- trigonal Cs3Bi(PO4)2 (P-3m1): DFT-r2SCAN effective mass of electrons in the (001) plane 0.49 mₑ, electron mass parallel to the c-axis 1.3 mₑ
- orthorhombic MnInBr3 (manganese indium bromide) (Pnma): r2SCAN+U+rVV10 effective electron mass in the b direction 0.30 mₑ, electron m* (∥ a) 0.49 mₑ, electron mass parallel to the c-axis 21 mₑ
- Sr3B2N4 (Immm): DFT-r2SCAN effective electron mass in the b direction 0.41 mₑ, electron m* (∥ a) 0.47 mₑ, electron mass parallel to the c-axis 0.78 mₑ
- LiCuInF6 (P42nm): DFT-r2SCAN effective mass of electrons in the (001) plane 35 mₑ
- monoclinic Sr2La3NpN6 (strontium lanthanum neptunium nitride) (C2/m): DFT-r2SCAN effective electron mass at 2° to the [10−1] direction 0.34 mₑ, effective electron mass at 3° to the [101] direction 0.70 mₑ, effective electron mass in the b direction 3.6 mₑ
- monoclinic LiPb2YTe4 (lithium lead yttrium telluride) (P2/m): r2SCAN+rVV10 effective electron mass in the b direction 0.24 mₑ, conduction-band effective mass along the [101] axis 1.1 mₑ, conduction-band effective mass along the [10−1] axis 14 mₑ
- orthorhombic Li2FeCl4 (lithium iron chloride) (Cmmm): r2SCAN+U electron mass parallel to the c-axis 6.9 mₑ
- rhombohedral TlNbF6 (thallium niobium fluoride) (R-3): DFT-r2SCAN effective mass of electrons in the (001) plane 14 mₑ, electron mass parallel to the c-axis 9.7 mₑ
- monoclinic RbAgBeBr4 (rubidium silver beryllium bromide) (P2_1/m): r2SCAN+rVV10 electron effective mass at 9° from the normal to the ab plane 0.45 mₑ, electron effective mass perpendicular to that direction 0.35 mₑ
- monoclinic Bi12MnO20 (bismuth manganese oxide) (C2): r2SCAN+U electron m* (∥ a) 6.6 mₑ, effective electron mass in the b direction 14 mₑ, out-of-plane (⊥ ab) electron effective mass m* 34 mₑ
- monoclinic Na2CO3: DFT-r2SCAN effective electron mass at 6° to the [101] direction 0.59 mₑ, effective electron mass in the b direction 0.63 mₑ, effective electron mass at 16° to the [10−1] direction 0.66 mₑ
- superhydrous phase B (Mg10Si3O14(OH)4) (Pnnm): DFT-r2SCAN electron m* (∥ a) 0.40 mₑ, electron mass parallel to the c-axis 0.41 mₑ, effective electron mass in the b direction 0.42 mₑ
- tetragonal Li6MnS4 (lithium manganese sulfide) (P4_2/nmc): DFT-r2SCAN effective mass of electrons in the (001) plane 1.2 mₑ, electron mass parallel to the c-axis 0.80 mₑ
- monoclinic K4Ge2O[B4O8(OH)]2 (C2/c): DFT-r2SCAN electron m* at 7° relative to the a axis 0.77 mₑ, electron effective mass at 7° from the normal to the ab plane 0.80 mₑ, effective electron mass in the b direction 0.81 mₑ
- orthorhombic BaHo2CoO5 (barium holmium cobalt oxide) (Pnma): r2SCAN+U electron mass parallel to the c-axis 4.7 mₑ, effective electron mass in the b direction 5.7 mₑ, electron m* (∥ a) 6.3 mₑ
- monoclinic Tl2TeO3 (P2_1/c): r2SCAN+rVV10 effective electron mass in the b direction 0.78 mₑ, electron effective mass at 4° from the normal to the ab plane 0.92 mₑ, electron m* at 4° relative to the a axis 2.7 mₑ
- NH4NiMoSe4 (P1): r2SCAN+rVV10 electron m* at 14° relative to the a axis 1.0 mₑ, electron effective mass at 14° from the normal to the ac plane 3.6 mₑ, electron effective mass at 4° from the normal to the ab plane 17 mₑ
- Rb2SrNpO4 (P2/m): DFT-r2SCAN effective electron mass in the b direction 5.7 mₑ
- Na2TlReCl8 (P2/m): r2SCAN+rVV10 conduction-band effective mass along the [101] axis 0.17 mₑ, effective electron mass in the b direction 1.4 mₑ
- triclinic C6H6LaNO8S (P-1): r2SCAN+rVV10 electron mass 6° off the c-axis 3.5 mₑ, electron m* at 23° relative to the a axis 23 mₑ
- monoclinic LiNb3O8 (lithium niobium oxide) (P2_1/c): DFT-r2SCAN electron m* at 11° relative to the a axis 2.6 mₑ, electron effective mass at 11° from the normal to the ab plane 4.6 mₑ, effective electron mass in the b direction 14 mₑ
- CrO(SeO4) (P-1): DFT-r2SCAN electron mass parallel to the c-axis 0.20 mₑ, conduction-band effective mass along the [1−10] axis 20 mₑ
- orthorhombic RbNdHgTe3 (rubidium neodymium mercury telluride) (Cmcm): r2SCAN+rVV10 electron m* (∥ a) 0.20 mₑ, electron mass parallel to the c-axis 0.31 mₑ, effective electron mass in the b direction 0.36 mₑ
- rhombohedral KDyS2 (potassium dysprosium sulfide) (R-3m): r2SCAN+rVV10 effective mass of electrons in the (001) plane 0.48 mₑ, electron mass parallel to the c-axis 0.71 mₑ
- monoclinic LiTl3Te2Se6 (C2/m): r2SCAN+rVV10 effective electron mass at 3° to the [10−1] direction 0.080 mₑ, effective electron mass at 8° to the [101] direction 0.26 mₑ, effective electron mass in the b direction 0.28 mₑ
- orthorhombic Ba2CuTeS5 (Cmc2_1): r2SCAN+rVV10 electron m* (∥ a) 0.86 mₑ, electron mass parallel to the c-axis 1.2 mₑ, effective electron mass in the b direction 13 mₑ
- orthorhombic AgHI2 (Pccm): r2SCAN+rVV10 effective electron mass in the b direction 0.28 mₑ, electron mass parallel to the c-axis 0.31 mₑ, electron m* (∥ a) 0.31 mₑ
- Cd(C4H3N2Cl)2(SCN)2 (P-1): r2SCAN+rVV10 electron m* at 14° relative to the a axis 1.4 mₑ, electron effective mass at 16° from the normal to the ac plane 5.2 mₑ, electron effective mass at 4° from the normal to the ab plane 46 mₑ
- tetragonal K2In3 intermetallic (I4/mmm): DFT-r2SCAN effective mass of electrons in the (001) plane 0.18 mₑ, electron mass parallel to the c-axis 0.26 mₑ
- Sn3Se2Cl2 (C2/m): r2SCAN+rVV10 out-of-plane (⊥ ab) electron effective mass m* 0.15 mₑ, effective electron mass in the b direction 0.24 mₑ, electron m* (∥ a) 0.48 mₑ
- LiMnBr3 (P21/m): r2SCAN+U+rVV10 effective electron mass in the b direction 0.96 mₑ, electron mass 3° off the c-axis 9.5 mₑ, effective electron mass at 3° to the a* axis 15 mₑ
- triclinic C15H14O4 (P-1): r2SCAN+rVV10 effective electron mass at 9° to the [1−10] direction 4.9 mₑ, effective electron mass at 2° to the [110] direction 15 mₑ, electron effective mass at 2° from the normal to the ab plane 49 mₑ